Calculated properties

Crystal	Symmetry	Functional	Shear modulus G [GPa]	Young modulus [GPa]
Zr2InC MAX phase	-	r2SCAN+rVV10	91	222
ZrVW	Imma, #74	r2SCAN+rVV10	51	141
Ti3Rh2Cd3	P4/mmm, #123	r²SCAN	50	130
Y2GeS	R-3m, #166	r²SCAN	48	119
ZnHf4N3	P63/mmc	GGA-PBEsol	111	281
Ba4Zn3Al	Pmm2, #25	r²SCAN	11	28
Ti3SnO7	P21, #4	r²SCAN	72	185
Ba2F5	Ibam	r2SCAN+rVV10	28	73
YWN2	P-1, #2	r2SCAN+rVV10	156	391
L-Mg2NF	-	r²SCAN	79	192
CsNaS	P4/nmm, #129	r2SCAN+rVV10	12	32
SrCu2Al3	P6/mmm, #191	r2SCAN+rVV10	63	152
Mg2BiN	R-3m, #166	r²SCAN	38	98
Sc2HfSe4	Cmmm	GGA-PBEsol	46	113
GdYPt	Pnma, #62	r²SCAN	24	66
Zr5S2	C2/c, #15	r²SCAN	47	124
Ta4H3Se2S6	P-6m2, #187	r²SCAN	27	66
Fe4Al3Si	P-1, #2	r²SCAN	59	153
Sr8Cu7HgF32	Immm, #71	r2SCAN+U	25	67
V3W3B8	Pmm2, #25	r²SCAN	230	557
Rh3Te2	Cmcm, #63	r²SCAN	56	150
Sr2ZnUO6	P21/c	GGA-PBEsol	43	117
ZrPd5Si	P4/mmm, #123	r²SCAN	67	178
HfPt2Ag	Pmmn, #59	r²SCAN	70	189
BiSb3Te3	R3m, #160	r2SCAN+rVV10	22	54
RhSn6Ir3S6	R-3, #148	r²SCAN	65	163
TlNb6Se8	P-3, #147	r2SCAN+rVV10	56	139
TiNiSi-type LaPtSn	-	r²SCAN	37	99
SnSb2Te4	R-3m	r2SCAN+rVV10	23	55
NbNiSi	Pnma, #62	r²SCAN	104	270
Dy4Ni3Ge	Pmm2, #25	r²SCAN	24	66
LuScSiO5	C2/c, #15	r²SCAN	74	185